Simulation summary

With HSE, we obtain for He migration by the interstitial mechanism in cubic Y2O3 (Ia-3) (path: the lowest for long-range travel, charge 0) (remark: not checked against measurements) a lowest principal value of the elastic dipole difference, saddle point minus orientation-averaged ground state (positive = expansive) of -0.2 eV, a ΔP2 (ΔP1 ≤ ΔP2 ≤ ΔP3), principal values of the saddle-point elastic dipole minus the orientation-averaged ground-state dipole, positive = expansive of 2.0 eV and a highest principal value of the activation elastic dipole tensor (saddle point minus orientation-averaged ground state, positive for expansion) of 4.0 eV. With r²SCAN, we obtain for N hopping between interstitial positions in cubic Sc2O3 (Ia-3) (path: the lowest for long-range travel, charge +3) (remark: a rival form or path lies close; not checked against measurements) a lowest principal value of the elastic dipole difference, saddle point minus orientation-averaged ground state (positive = expansive) of -7.6 eV, a ΔP2 (ΔP1 ≤ ΔP2 ≤ ΔP3), principal values of the saddle-point elastic dipole minus the orientation-averaged ground-state dipole, positive = expansive of -4.4 eV and a highest principal value of the activation elastic dipole tensor (saddle point minus orientation-averaged ground state, positive for expansion) of 2.2 eV. With HSE, we obtain for Pd hopping between interstitial positions in zircon-type ZrSiO4 (path: the lowest for long-range travel along one line, charge 0) (remark: a rival form or path lies close; not checked against measurements) a lowest principal value of the elastic dipole difference, saddle point minus orientation-averaged ground state (positive = expansive) of -2.8 eV, a ΔP2 (ΔP1 ≤ ΔP2 ≤ ΔP3), principal values of the saddle-point elastic dipole minus the orientation-averaged ground-state dipole, positive = expansive of -0.7 eV and a highest principal value of the activation elastic dipole tensor (saddle point minus orientation-averaged ground state, positive for expansion) of 2.0 eV. Calculations on Sb hopping between interstitial positions in zinc-blende GaAs (path: the lowest for long-range travel, charge +1) with GGA-PBEsol (remark: a rival form or path lies close; the same calculation in r2SCAN missed its lab check) yield a lowest principal value of the elastic dipole difference, saddle point minus orientation-averaged ground state (positive = expansive) of -6.6 eV, a ΔP2 (ΔP1 ≤ ΔP2 ≤ ΔP3), principal values of the saddle-point elastic dipole minus the orientation-averaged ground-state dipole, positive = expansive of -1.5 eV and a highest principal value of the activation elastic dipole tensor (saddle point minus orientation-averaged ground state, positive for expansion) of 3.6 eV.